| crystal | symmetry | system | method | result |
|---|---|---|---|---|
| Hf-V-Co compound Hf3VCo4 | P4/mmm | -2% biaxial strain in the (001) plane | HSE06 | D(E) averaged from about 0.2 eV below to about 0.2 eV above E_F 0.298 states/eV per atom; spin polarisation of the electronic states near the Fermi level 47.88 %; largest on-site spin moment 1.691 μB |
| Sr2FeO3H | Immm | - | rVV10+U | D(E) averaged from about 0.2 eV below to about 0.2 eV above E_F 0.054 states/eV per atom; spin polarisation of the electronic states near the Fermi level -55.04 %; largest on-site spin moment 4.303 μB |
| Fe-Ga compound Fe5Ga | Cmmm | - | GGA-PBEsol | D(E) averaged from about 0.2 eV below to about 0.2 eV above E_F 0.887 states/eV per atom; spin polarisation of the electronic states near the Fermi level -12.75 %; largest on-site spin moment 2.286 μB |
| nickel disilicide | Fm-3m | - | LDA | D(E) averaged from about 0.2 eV below to about 0.2 eV above E_F 0.293 states/eV per atom; avg. Fermi velocity v_F 6.624 10⁵ m/s |
| Ti-Rh compound Ti2Rh | I4/mmm | at 10 GPa | r²SCAN | D(E) averaged from about 0.2 eV below to about 0.2 eV above E_F 0.383 states/eV per atom; avg. Fermi velocity v_F 4.913 10⁵ m/s |
| PdCoO2 delafossite | - | +1.2% shear strain between [1-100] and [0001] | N12 | D(E) averaged from about 0.2 eV below to about 0.2 eV above E_F 0.194 states/eV per atom; avg. Fermi velocity v_F 4.397 10⁵ m/s; strain-induced change in total energy 0.218 meV atom⁻¹; σ_shear 0.704 GPa |
| SrMgIn2Ga2 | P-3m1 | - | r²SCAN | D(E) averaged from about 0.2 eV below to about 0.2 eV above E_F 0.445 states/eV per atom |
| Co-Fe-Zn compound CoFe2Zn | P4mm | - | HSE06 | D(E) averaged from about 0.2 eV below to about 0.2 eV above E_F 0.386 states/eV per atom; spin polarisation of the electronic states near the Fermi level -35.63 %; largest on-site spin moment 3.128 μB |
| Cd-Zn compound CdZn7 | Fm-3m | - | LDA | D(E) averaged from about 0.2 eV below to about 0.2 eV above E_F 0.319 states/eV per atom |
| Hf4C2GeZn | P-6m2 | - | r2SCAN+SOC | D(E) averaged from about 0.2 eV below to about 0.2 eV above E_F 0.377 states/eV per atom |
| MgCd3S3Se | Pmmm | - | LDA | D(E) averaged from about 0.2 eV below to about 0.2 eV above E_F 0.125 states/eV per atom |
| W3MoSi2 | Fmm2 | on the lattice of Ta3MoSi2 | GGA-PBEsol | D(E) averaged from about 0.2 eV below to about 0.2 eV above E_F 0.679 states/eV per atom |